Computed values

TaWS₂Se₂ (space group P6̄m2), substitutional bromine impurity at the sulfur site, 1 of 8 replaced / PET-OMAD-S (machine-learned potential) (remark: doubtful: it includes the strain energy of another functional's geometry) / substitution energy 1.3 eV
ε-FeSi (space group P213), As substituting for Si, 1 in 16 / DFT-PBEsol (remark: doubtful) / substitution energy 1.2 eV
Hf2CN (space group R-3m), O substituting for N, 1 in 7 / DFT-PBE / substitution energy -1.5 eV
NbW₃S₈ (space group Pmm2), substitutional phosphorus impurity at the sulfur site (site 3 of 4), 1 of 16 replaced / MACE-MPA-0 (machine-learned potential) (remark: doubtful: it includes the strain energy of another functional's geometry) / substitution energy 1.4 eV
CdInGaSe₄ (space group I4̄), substitutional tin impurity at the gallium site, 1 of 5 replaced / DFT-r2SCAN (remark: doubtful: it includes the strain energy of another functional's geometry) / substitution energy 1.6 eV
ordered Hf₀.₅Zr₀.₅GeO₄ (space group I4̄), substitutional antimony impurity at the germanium site (site 1 of 2), 1 of 4 replaced / DFT-PBE (remark: doubtful) / substitution energy 2.5 eV
ordered Mg₀.₈₇₅Zn₀.₁₂₅O (space group Cmmm), substitutional nitrogen impurity at the oxygen site (site 3 of 4), 1 of 16 replaced / SevenNet-l3i5 (machine-learned potential) / substitution energy 5.3 eV
rhombohedral Sb2Te3 (space group R-3m), Cd substituting for Sb, 1 in 14 / PBEsol+D3(BJ) (remark: doubtful: it includes the strain energy of another functional's geometry) / substitution energy -0.1 eV
ordered Si₀.₅Ge₀.₁₂₅Sn₀.₃₇₅ (space group Cm), substitutional antimony impurity at the germanium site, 1 of 4 replaced / SevenNet-l3i5 (machine-learned potential) / substitution energy 0.6 eV
GaAl2N3 (space group Cmc21), C substituting for N (next to 2 Al and 2 Ga), 1 in 18 / SCAN (remark: doubtful: it includes the strain energy of another functional's geometry) / substitution energy 4.5 eV
CdSnPSb (space group R3m), S substituting for P, 1 in 7 / DFT (LDA) (remark: doubtful: it includes the strain energy of another functional's geometry) / substitution energy -1.0 eV
LiRuN (space group P6₃mc), substitutional osmium impurity at the ruthenium site, biaxially strained by +1.6% in the ordered crystal's own (0001) plane, 1 out of 8 / DFT-r2SCAN (remark: doubtful: it includes the strain energy of another functional's geometry) / substitution energy 0.7 eV
LaCuSi (space group P63/mmc), As substituting for Si, 1 in 8 / PET-MAD-S 1.6 (machine-learned potential) / substitution energy -1.4 eV
AuAg₃Cu₈Sn₄ (space group Cm), substitutional lithium impurity at the silver site (next to 1 Ag, 7 Cu and 4 Sn), 1 of 6 replaced / DFT-PBE / substitution energy -0.8 eV
GeSi₂N₄ (space group P2₁/m), substitutional carbon impurity at the nitrogen site (site 4 of 4), 1 of 16 replaced / MACE-MPA-0 (machine-learned potential) / substitution energy 2.8 eV
CaF2 (space group Fm-3m), S substituting for F, 1 in 32 / RPBE (remark: doubtful: it includes the strain energy of another functional's geometry) / substitution energy 6.8 eV
delafossite copper(I) aluminate (space group R3̄m), substitutional silicon impurity at the aluminum site, 1 of 7 replaced / PET-OMat-S (machine-learned potential) / substitution energy 2.2 eV
ordered Cd₀.₅Hg₀.₂₅Zn₀.₂₅Te (space group I4̄), substitutional bismuth impurity at the mercury site, 1 of 4 replaced / PBE+D3(BJ) / substitution energy 1.5 eV
tetragonal hafnium dioxide, substitutional tin impurity at the hafnium site, 1 of 8 replaced / MACE-MPA-0 (machine-learned potential) / substitution energy 6.3 eV
TaMoS2Se2 (space group P3m1), P substituting for Se (next to 3 Mo), 1 in 8 / DFT-r2SCAN (remark: doubtful: it includes the strain energy of another functional's geometry) / substitution energy 1.4 eV
ordered Mg₂Ge₀.₅Sn₀.₅O₄ (space group P3m1), substitutional zinc impurity at the magnesium site (site 2 of 2), 1 of 8 replaced / DFT (LDA) / substitution energy 3.0 eV
TaNb₂N₃ (space group P6̄m2), substitutional bismuth impurity at the niobium site, doped at 1 in 8, biaxially strained by +1.5% in the (0001) plane / DFT-PBEsol / substitution energy 6.7 eV
ScInAl₂S₆ (space group R3), substitutional mercury impurity at the aluminum site (site 1 of 2), 1 of 8 replaced / DFT-PBEsol / substitution energy 3.7 eV
ScAl (space group R3̄m), substitutional iron impurity at the aluminum site, doped at 1 in 16, biaxially strained by +4.5% in the (111) plane / MACE-MPA-0 (machine-learned potential) / substitution energy 0.7 eV
NbMo₃C₂N₂ (space group P3m1), substitutional phosphorus impurity at the carbon site (next to 6 Mo), 1 of 8 replaced / DFT (LDA) (remark: doubtful: it includes the strain energy of another functional's geometry) / substitution energy 0.3 eV
Mg2ZnO3 (space group P-3m1), Cu substituting for Mg (site 3 of 3), 1 in 16 / PET-OMat-S (machine-learned potential) / substitution energy 4.8 eV
GeSiN₂O (space group Cm), substitutional gallium impurity at the silicon site, 1 of 6 replaced / DFT (LDA) (remark: doubtful: it includes the strain energy of another functional's geometry) / substitution energy 4.3 eV
fluorite-type cobalt disilicide, substitutional manganese impurity at the cobalt site, 1 of 8 replaced / DFT-PBEsol / substitution energy 1.4 eV
MnFe2NiB2 (space group Fmm2), Co substituting for Mn, 1 in 6 / DFT-r2SCAN (remark: doubtful: it includes the strain energy of another functional's geometry) / substitution energy 0.2 eV
Pt4S3Se5 (space group P3m1), Cl substituting for S (site 1 of 3), 1 in 9 / PET-OMat-S (machine-learned potential) (remark: doubtful: it includes the strain energy of another functional's geometry) / substitution energy 0.3 eV
ZrTa₄C₅ (space group I4/m), substitutional germanium impurity at the carbon site (next to 4 Ta and 2 Zr), 1 of 15 replaced / MACE-MPA-0 (machine-learned potential) / substitution energy 3.6 eV
Cd₃SSeTe (space group P3m1), substitutional gallium impurity at the cadmium site (site 6 of 6), 1 of 18 replaced / DFT-PBEsol / substitution energy 0.8 eV